Simulation summary

When C₄H₈N₃O₄As [P1] (with the lattice vectors of C₄H₈N₃O₄P) is calculated with PBEsol+D3(BJ), the hole mass (harmonic mean over directions) is 5.275 m_e. When CoNiIn12 [I4/mmm] (-0.75% biaxial strain in the (110) plane) is calculated with r2SCAN, the volume is 22.9 Å³ per atom. We ran PET-OMAD-S (machine-learned potential) on ordered Mo₀.₅W₀.₅Pt₂Si₃ [Pm] (biaxially strained by -3% in the (001) plane, cell otherwise fixed) and found that its energy relative to the unstrained cell is 43.09 meV/atom and its mean in-plane stress, positive in tension is -17.00 GPa. We ran SevenNet-0 (machine-learned potential) on Cd₃Ga₃Si₂SbO₁₄ [P321] and found that its volume is 12.6 Å³ per atom. When In₂Se (indium(I) selenide) [Pnnm] (4 GPa) is calculated with HSE06, the theoretical band gap is 0.00 eV. When Ag₄SnTe₄ (silver tin telluride) [I4̄2m] is calculated with PET-OMat-S (machine-learned potential), the formation energy is -0.05 eV per atom. When MgHg3S4 [R3m] is calculated with PET-MAD-S 1.6 (machine-learned potential) (remark: without LO-TO splitting), the highest zone-center phonon frequency is 354 cm⁻¹. When ordered GaSe₀.₂S₀.₈ [Immm] is calculated with LDA (remark: doubtful: it includes the strain energy of another functional's geometry), the formation energy is -0.52 eV per atom. When ordered Ba₀.₈Ca₀.₂Te [R3̄m] is calculated with evGW@r2SCAN, the theoretical smallest direct gap is 3.343 eV. We ran LDA on Cr₂FeGaN (chromium iron gallium nitride) [P4/mmm] (biaxially strained by +2.4% in the (001) plane, cell otherwise fixed) and found that its density of states within about 0.2 eV of the Fermi level is 0.923 states/eV per atom, its spin polarisation near the Fermi level is -4.76 %, its largest spin moment on one atom is 1.061 μB, its magnetocrystalline anisotropy (positive for an easy axis) is -0.002 meV/atom, its magnetocrystalline anisotropy per volume (positive for an easy axis) is -0.027 MJ/m³ and its orbital moment of the most magnetic element is 0.066 μB. We ran HSE06 on a 2D sheet of InCl₃ (indium(III) chloride) and found that its mean electron effective mass is 0.73 electron masses. When the Ti-Mo compound Ti₂Mo₃ [C2/m] is calculated with r2SCAN, the volume is 15.9 Å³ per atom. When Cu₂PbSe₂Te [Imm2] is calculated with PET-OMat-S (machine-learned potential) (remark: without LO-TO splitting), the highest zone-center phonon frequency is 197 cm⁻¹. We ran r2SCAN+D3(BJ) on C4H12F4O2Se2Sn2 [P-1] (-1.2% uniaxial strain along [100]) and found that its volume is 11.7 Å³ per atom. We ran PBEsol on Rb2PdF3Cl [Amm2] (on the lattice of K2PdF3Cl) and found that its mean distance to the nearest neighbour is 2.223 Å and its mean distance from the Rb site to its 6 nearest neighbours is 2.746 Å. When V₃As₂ (vanadium arsenide) [P4/m] is calculated with TM, the density of states within about 0.4 eV of the Fermi level is 0.704 states/eV per atom, the spin polarisation near the Fermi level is 8.92 % and the largest spin moment on one atom is 1.233 μB. We ran HSE06 on rocksaline MgMoN₂ (shear strain of +3% between the [112̄0] and [0001] directions) and found that its theoretical band gap is 1.22 eV. When Ba₄GeBr₁₀ [I4/m] is calculated with PET-OMat-S (machine-learned potential), the volume is 37.2 Å³ per atom. When ordered Rb₀.₅K₀.₅Cu₂Cl₂I [Pm] (biaxially strained by +1.5% in the (100) plane) is calculated with PBEsol, the mean electron effective mass is 0.36 electron masses. When InAlPAs [Cm] is calculated with r2SCAN, the lattice constant a is 13.55 Å, the lattice constant b is 4.087 Å, the lattice constant c is 7.083 Å, the density is 4.259 g/cm³, the mean distance to the nearest neighbour is 2.437 Å and the β of the conventional cell is 99.98 °. We ran HSE06+D3(BJ) on WSeTe [C2/m] (C2/m order with 55% unlike pairs) (remark: doubtful: it includes the strain energy of another functional's geometry) and found that its energy relative to the C2/m order with 65% unlike pairs is -1.618 meV/atom. We ran PET-OMat-S (machine-learned potential) on the Rh-Pd compound Rh₂Pd₃ [R3̄m] and found that its bulk modulus is 184 GPa. When ordered Sr₀.₅Ba₀.₅NbO₃ [P4/mmm] is calculated with LAK (remark: doubtful: it includes the strain energy of another functional's geometry), the formation energy is -3.04 eV per atom. We ran PBEsol on the Co-Ni compound Co₃Ni [P6̄m2] (biaxially strained by -0.5% in the (0001) plane) and found that its density of states within about 0.2 eV of the Fermi level is 0.959 states/eV per atom, its mean Fermi velocity is 3.053 10⁵ m/s, its spin polarisation near the Fermi level is -67.75 % and its largest spin moment on one atom is 1.687 μB.